{"compound": "C", "space_group": "Fd-3m", "system": "Al on C's site next to Be on C's site, charge +1, spin 1, about C3v symmetry, nucleus: C with 4 C at 1.53 to 1.54 Å, 2.42 Å from the atom with the most spin, mean of 6 alike", "method": "PBEsol on HSE06 geometries", "carbon-13 contact hyperfine coupling [MHz]": 5.24, "axial component b of the carbon-13 hyperfine tensor (A∥ = a + 2b) [MHz]": 2.06, "Voronoi spin population of the atom [electrons]": 0.029}